1. AlGa2PAs2 (Imm2): r²SCAN electron effective mass m* 0.12 m₀
2. Sn2In2AuAg (P-4m2): r²SCAN (remark: doubtful) average DOS within approximately ±0.4 eV of the Fermi level 0.335 states/eV per atom
3. Ga2ZnSiAs4 (I-42m), Ge incorporated on the Ga sublattice, 1 out of 10: MACE-MPA-0 (machine-learned potential) substitution energy E_sub 0.79 eV
4. TeAsI (C2/m): HSE06+SOC calculated widest gap in the density of states around EF 0.901 eV, calculated HOMO-LUMO gap 0.901 eV
5. SnZrBa2O6 (Fm-3m), As incorporated on the O sublattice, 1 out of 24: r²SCAN substitution energy E_sub 8.62 eV
6. BiCa2F (P2_1/c), (001) facet, film 3.4 angstroms in thickness: HSE06 E_vac − E_VBM 3.92 eV
7. Y2PtIn (P4/mmm), (110) surface, 5.0 Å film: r²SCAN average DOS within approximately ±0.2 eV of the Fermi level 0.832 states/eV per atom
8. chalcopyrite ZnGeAs2 (I-42d): HSE06 calculated widest gap in the density of states around EF 0.976 eV, calculated HOMO-LUMO gap 0.976 eV; vs expt.: band gap = 1.15 eV (chalcopyrite, at Γ)
9. PdPt14W (P4/mmm), Ni incorporated on the Pt sublattice (site 1 of 5), 1 out of 28: GGA-PBEsol (remark: doubtful) total spin moment ms of the cell 1.109 μ_B
10. Mn3CrV4 (P4/mmm), (110) facet, film 10.1 angstroms in thickness: HSE06 work function Φ 4.92 eV
11. WBa2O5 (Pnma), Sc incorporated on the W sublattice, 1 out of 4: LDA total spin moment ms of the cell 3.002 μ_B, largest atomic spin magnetic moment 0.750 μ_B
12. ordered Sr2Hf0.5Ti0.5O4 (Cmmm): GGA-PBEsol volume 14.2 Å^3/atom
13. Np (neptunium) (P4/nmm), (100) facet, film 11.4 angstroms in thickness: LDA+SOC work function Φ 3.95 eV
14. InCu2Zr (Fm-3m), (110) facet, film 4.5 angstroms in thickness: SG4 average DOS within approximately ±0.2 eV of the Fermi level 0.737 states/eV per atom
15. Ga2S2Te, Bi incorporated on the Te sublattice in a sheet, 1 out of 12: SOGGA (remark: doubtful: it includes the strain energy of another functional's geometry) substitution energy E_sub 0.04 eV
16. Te (tellurium) (P2_12_12_1), (010) facet, film 12.7 angstroms in thickness: GGA-PBEsol nearest-neighbor distance averaged over all atoms 2.797 Å, film thickness measured between the outermost atomic centers 11.23 Å, minimum interatomic distance 2.750 Å
17. Sn2Ga3RhY3 (P-62m): GGA-PBEsol lowest ω_opt(Γ) (< 0 if imaginary) 91.61 cm^-1
18. Sc5C (R-3m): r²SCAN average DOS within approximately ±0.2 eV of the Fermi level 1.380 states/eV per atom
19. HgRbF2Br (P2_1/m): r²SCAN cell parameter a 6.615 Å, b 4.773 Å, lattice parameter c 8.222 Å, theoretical density 5.202 g/cm^3, nearest-neighbor distance averaged over all atoms 2.343 Å, lattice parameter β (conventional cell) 96.61 deg
20. Au5Cu (P-62m), (10-10) surface, 12.7 Å film: GGA-PBEsol work function Φ 5.04 eV
21. KTaO3 (Cmmm): r²SCAN calculated widest gap in the density of states around EF 2.684 eV, calculated HOMO-LUMO gap 2.684 eV; vs expt.: KTaO3 (Pm-3m): band gap = 3.4 eV
22. BiTl5Te4 (C2/m): HSE06 cell parameter a 20.43 Å, b 4.601 Å, lattice parameter c 8.214 Å, theoretical density 7.807 g/cm^3, nearest-neighbor distance averaged over all atoms 3.203 Å, lattice parameter β (conventional cell) 106.3 deg
23. Pt3Ir3Rh2 (C222): r²SCAN bulk elastic modulus 315 GPa
24. K2FrAs (Fm-3m): PET-MAD-S 1.6 (machine-learned potential) (remark: without LO-TO splitting) ω_max(Γ) 114 cm^-1
25. ordered Hg0.6Zn0.4Te (I-4m2), (100) facet, film 8.9 angstroms in thickness: r²SCAN E_vac − E_VBM 5.17 eV
26. Ta2TiSi2C5 (P3m1), B substituting for C (next to 4 Si), 1 in 15: rev-vdW-DF2 (remark: doubtful: it includes the strain energy of another functional's geometry) substitution energy E_sub 0.61 eV
27. K2Cr2O7 (potassium dichromate(VI)) (C2/c), neutral O-site vacancy (site 4 of 4), 44-atom supercell, referenced to the pure elements: r2SCAN+rVV10 (remark: doubtful: it includes the strain energy of another functional's geometry) formation energy E_f 3.20 eV
28. WNbTa2C3 (R3m), (11-20) facet, film 4.6 angstroms in thickness: PET-MAD-S 1.6 (machine-learned potential) E_surf 3.46 J m⁻²
29. Al6AgNiTi4 (Imm2), neutral O interstitial defect, 24-atom supercell, referenced to the pure elements: r²SCAN formation energy E_f -2.85 eV
30. ordered In0.5Al0.5P0.5Sb0.5 (R3m), neutral In on the Al site (next to 3 P and 1 Sb), cell size N_atoms = 32: r²SCAN average outward displacement of the defect's nearest neighbors 0.124 Å, maximum displacement of a host atom from its unrelaxed position 0.176 Å
31. MgS2 (Pa-3), (001) facet, film 15.2 angstroms in thickness: GGA-PBEsol E_surf 0.47 J m⁻²
32. Ga4Al4As7Sb (Cm), neutral As vacancy (site 3 of 7), 32-atom cell: SCAN+rVV10 (remark: doubtful: the moment doesn't fit the electron count, so bands are partly filled on this k-mesh) total spin moment ms of the cell 0.890 μ_B, largest atomic spin magnetic moment 0.074 μ_B